Si-terminated MoSi<sub>2</sub>(10-11) slab (hexagonal bulk structure) with Si<sub>2</sub>Cl<sub>6</sub> adsorbed by optB88-vdW//rev-vdW-DF2 (remark: the same calculation in rev-vdW-DF2 missed its lab check on binding energies) -> harmonic Gibbs free energy of adsorption at 10 Pa and 200 °C 0.58 eV, harmonic Gibbs free energy of adsorption at 10 Pa and 300 °C 0.84 eV, harmonic Gibbs free energy of adsorption at 10 Pa and 400 °C 1.09 eV
SiH2Br2 adsorbed on Si-terminated Mo3Si(110) by RPBE//rev-vdW-DF2 (remark: the same calculation in rev-vdW-DF2 missed its lab check on binding energies; some starts fell apart, so it may be short-lived) -> harmonic Gibbs free energy of adsorption at 10 Pa and 200 °C 0.47 eV, harmonic Gibbs free energy of adsorption at 10 Pa and 300 °C 0.73 eV, harmonic Gibbs free energy of adsorption at 10 Pa and 400 °C 1.00 eV
Al(C<sub>2</sub>H<sub>5</sub>)I<sub>2</sub> on the Al-terminated (001) surface of θ-phase CuAl<sub>2</sub> by r²SCAN+rVV10//rev-vdW-DF2 (remark: the same calculation in rev-vdW-DF2 missed its lab check on binding energies) -> harmonic Gibbs free energy of adsorption at 10 Pa and 200 °C -0.57 eV, harmonic Gibbs free energy of adsorption at 10 Pa and 300 °C -0.29 eV, harmonic Gibbs free energy of adsorption at 10 Pa and 400 °C -0.02 eV
Al(CH3CH(CH2)CH3)2(CH2CHCH2) adsorbed on Al/Rh-terminated RhAl(110) by RPBE//rev-vdW-DF2 (remark: the same calculation in rev-vdW-DF2 missed its lab check on binding energies; a bond is so stretched that an adsorbate may be little more than its pieces) -> harmonic Gibbs free energy of adsorption at 10 Pa and 200 °C 0.66 eV, harmonic Gibbs free energy of adsorption at 10 Pa and 300 °C 0.97 eV, harmonic Gibbs free energy of adsorption at 10 Pa and 400 °C 1.27 eV
WOI<sub>2</sub> on W(110) by RPBE//rev-vdW-DF2 (remark: the same calculation in rev-vdW-DF2 missed its lab check on binding energies; some starts fell apart, so it may be short-lived) -> harmonic Gibbs free energy of adsorption at 10 Pa and 200 °C -2.81 eV, harmonic Gibbs free energy of adsorption at 10 Pa and 300 °C -2.51 eV, harmonic Gibbs free energy of adsorption at 10 Pa and 400 °C -2.20 eV
SiCl<sub>3</sub>F on Si-terminated NbSi<sub>2</sub>(10-12) by rev-vdW-DF2 (remark: this method missed its lab check on binding energies) -> harmonic Gibbs free energy of adsorption at 10 Pa and 200 °C 0.82 eV, harmonic Gibbs free energy of adsorption at 10 Pa and 300 °C 1.06 eV, harmonic Gibbs free energy of adsorption at 10 Pa and 400 °C 1.29 eV
CH3NH2 adsorbed on Mo(111) by rev-vdW-DF2 (remark: this method missed its lab check on binding energies) -> harmonic Gibbs free energy of adsorption at 10 Pa and 200 °C -0.07 eV, harmonic Gibbs free energy of adsorption at 10 Pa and 300 °C 0.16 eV, harmonic Gibbs free energy of adsorption at 10 Pa and 400 °C 0.39 eV
Al(Me-amd)Cl2 adsorbed on Al/Ni-terminated NiAl(110), Me-amd: N,N'-dimethylacetamidinate by optB88-vdW//rev-vdW-DF2 (remark: the same calculation in rev-vdW-DF2 missed its lab check on binding energies) -> harmonic Gibbs free energy of adsorption at 10 Pa and 200 °C -0.10 eV, harmonic Gibbs free energy of adsorption at 10 Pa and 300 °C 0.21 eV, harmonic Gibbs free energy of adsorption at 10 Pa and 400 °C 0.52 eV